Crystal; Space group; Method; Volume [Å³ per atom]
orthorhombic Li2Rh3B2; Pbam; r2SCAN+rVV10; 10.9